{"formula": "HfS2I2", "sg": "C2/m", "xc": "r2SCAN+rVV10", "ρ_calc [g cm⁻³]": 5.31, "energy relative to competing phases [meV/atom]": 37, "cohesive energy [eV per atom]": 4.20}
{"formula": "CsAg", "sg": "Pm-3m", "xc": "DFT-r2SCAN", "ρ_calc [g cm⁻³]": 4.58, "cohesive energy [eV per atom]": 1.67, "N(E_F) [per eV per atom]": 0.025}
{"formula": "CrGeTe3", "sg": "R-3", "xc": "r2SCAN+rVV10", "ρ_calc [g cm⁻³]": 5.95, "energy relative to competing phases [meV/atom]": -44, "cohesive energy [eV per atom]": 3.37, "measured": "density = 6.091 g/cm³ (trigonal, 293 K, calculated from X-ray cell)"}
{"formula": "Li2PdN", "sg": "P6/mmm", "xc": "DFT-r2SCAN", "ρ_calc [g cm⁻³]": 4.73, "energy relative to competing phases [meV/atom]": 155, "cohesive energy [eV per atom]": 3.26, "N(E_F) [per eV per atom]": 0.35}
{"formula": "Li3B2", "sg": "R-3m", "xc": "r2SCAN+rVV10", "ρ_calc [g cm⁻³]": 1.06, "energy relative to competing phases [meV/atom]": 62, "cohesive energy [eV per atom]": 3.62, "N(E_F) [per eV per atom]": 0.23}
{"formula": "MgAuN", "sg": "F-43m", "xc": "DFT-r2SCAN", "ρ_calc [g cm⁻³]": 9.19, "N(E_F) [per eV per atom]": 0.22}
{"formula": "LuSBr", "sg": "Pmmn", "xc": "DFT-r2SCAN", "ρ_calc [g cm⁻³]": 5.41, "energy relative to competing phases [meV/atom]": -18, "cohesive energy [eV per atom]": 5.11, "measured": "density = 5.67 g/cm³ (FeOCl type, X-ray density)"}
{"formula": "Li2HgGeO4", "sg": "I-42m", "xc": "DFT-PBEsol", "ρ_calc [g cm⁻³]": 6.18}
{"formula": "Zr5Tl3Sn", "sg": "P63/mcm", "xc": "DFT-r2SCAN", "ρ_calc [g cm⁻³]": 9.62, "energy relative to competing phases [meV/atom]": 47, "cohesive energy [eV per atom]": 4.48, "N(E_F) [per eV per atom]": 0.97}
{"formula": "AgReO4", "sg": "Cmcm", "xc": "DFT-r2SCAN", "ρ_calc [g cm⁻³]": 5.87, "cohesive energy [eV per atom]": 5.02, "measured": "AgReO4 (I41/a): density = 7.05 g/cm³ (298 K)"}
{"formula": "Ca3Cu2Be2As4", "sg": "P-3m1", "xc": "r2SCAN+rVV10", "ρ_calc [g cm⁻³]": 4.52, "energy relative to competing phases [meV/atom]": 25, "cohesive energy [eV per atom]": 4.02, "N(E_F) [per eV per atom]": 0.03}
{"formula": "LaZn2", "sg": "Imma", "xc": "DFT-r2SCAN", "ρ_calc [g cm⁻³]": 6.75, "energy relative to competing phases [meV/atom]": -47, "cohesive energy [eV per atom]": 2.69, "N(E_F) [per eV per atom]": 0.87}
{"formula": "RbBiS2", "sg": "R-3m", "xc": "r2SCAN+rVV10", "ρ_calc [g cm⁻³]": 5.25, "energy relative to competing phases [meV/atom]": -54, "cohesive energy [eV per atom]": 3.32}
{"formula": "Hg3TeF6", "sg": "R-3", "xc": "rev-vdW-DF2", "ρ_calc [g cm⁻³]": 7.33}
{"formula": "TaNbSn", "sg": "Cmcm", "xc": "DFT-r2SCAN", "ρ_calc [g cm⁻³]": 11.40, "energy relative to competing phases [meV/atom]": 34, "cohesive energy [eV per atom]": 5.95, "N(E_F) [per eV per atom]": 0.38}
{"formula": "As3PS6", "sg": "P1", "xc": "r2SCAN+D4", "ρ_calc [g cm⁻³]": 3.07}
{"formula": "Li2Fe3NiSi2", "sg": "P-4m2", "case": "spin-paired calculation", "xc": "DFT-r2SCAN", "ρ_calc [g cm⁻³]": 6.06, "cohesive energy [eV per atom]": 3.89, "N(E_F) [per eV per atom]": 1.217}
{"formula": "CuAuThTe3", "sg": "Cmcm", "xc": "r2SCAN+rVV10", "ρ_calc [g cm⁻³]": 9.09, "energy relative to competing phases [meV/atom]": 167, "cohesive energy [eV per atom]": 4.25}
{"formula": "Mg4Cd2In2Te", "sg": "I4/mmm", "xc": "DFT-PBE", "ρ_calc [g cm⁻³]": 5.24, "energy relative to competing phases [meV/atom]": 137, "cohesive energy [eV per atom]": 1.74, "N(E_F) [per eV per atom]": 0.32}
{"formula": "LiNbN2", "sg": "P63/mmc", "xc": "DFT-r2SCAN", "ρ_calc [g cm⁻³]": 5.00, "energy relative to competing phases [meV/atom]": 74, "cohesive energy [eV per atom]": 5.47}
{"formula": "HfZr2Ti", "sg": "P-6m2", "xc": "DFT-r2SCAN", "ρ_calc [g cm⁻³]": 7.81, "energy relative to competing phases [meV/atom]": 84, "cohesive energy [eV per atom]": 5.55, "N(E_F) [per eV per atom]": 0.74}
{"formula": "GaCl3", "sg": "R-3c", "xc": "rev-vdW-DF2", "ρ_calc [g cm⁻³]": 3.45, "energy relative to competing phases [meV/atom]": 116, "measured": "GaCl3 (phase not stated): density = 2.47 g/cm³ (solid)"}
{"formula": "CuTe", "sg": "R-3m", "xc": "r2SCAN+rVV10", "ρ_calc [g cm⁻³]": 6.84, "cohesive energy [eV per atom]": 3.38, "N(E_F) [per eV per atom]": 0.581, "measured": "CuTe (Pmmn): cohesive energy = 578 kJ/mol (heats of formation); CuTe (orthorhombic, Pmmn): density = 7.09 g/cm³ (298 K)"}
{"formula": "SrNiIn2", "sg": "Cmcm", "xc": "DFT-r2SCAN", "ρ_calc [g cm⁻³]": 6.64, "energy relative to competing phases [meV/atom]": 52, "cohesive energy [eV per atom]": 3.23, "N(E_F) [per eV per atom]": 0.47}
{"formula": "In4Nb2O7", "sg": "P-3m1", "xc": "DFT-r2SCAN", "ρ_calc [g cm⁻³]": 4.39, "energy relative to competing phases [meV/atom]": 173, "cohesive energy [eV per atom]": 5.15}
{"formula": "AuScSe2", "sg": "R-3m", "xc": "r2SCAN+rVV10", "ρ_calc [g cm⁻³]": 6.49, "energy relative to competing phases [meV/atom]": 106, "cohesive energy [eV per atom]": 4.51}
{"formula": "monoclinic SmNbO4", "xc": "DFT-r2SCAN", "ρ_calc [g cm⁻³]": 6.57, "energy relative to competing phases [meV/atom]": -125}
{"formula": "TaP", "sg": "P-6m2", "xc": "DFT-r2SCAN", "ρ_calc [g cm⁻³]": 11.15, "energy relative to competing phases [meV/atom]": 5, "cohesive energy [eV per atom]": 6.69, "N(E_F) [per eV per atom]": 0.14, "measured": "TaP (NbAs type, I41md): density = 10.9 g/cm³"}
{"formula": "vacancy-ordered double perovskite K2TiCl6", "sg": "Fm-3m", "xc": "r2SCAN+rVV10", "ρ_calc [g cm⁻³]": 2.48, "energy relative to competing phases [meV/atom]": -80, "cohesive energy [eV per atom]": 3.78, "measured": "density = 2.4 g/cm³ (298 K)"}
{"formula": "BaN2", "sg": "C2/c", "xc": "r2SCAN+rVV10", "ρ_calc [g cm⁻³]": 5.03}
{"formula": "LiAg2H3S3", "sg": "Cm", "xc": "DFT-r2SCAN", "ρ_calc [g cm⁻³]": 3.52, "energy relative to competing phases [meV/atom]": 41, "cohesive energy [eV per atom]": 2.92}
{"formula": "Pt2PbSb", "sg": "P-6m2", "xc": "DFT-r2SCAN", "ρ_calc [g cm⁻³]": 13.85, "energy relative to competing phases [meV/atom]": 19, "cohesive energy [eV per atom]": 4.55, "N(E_F) [per eV per atom]": 0.44}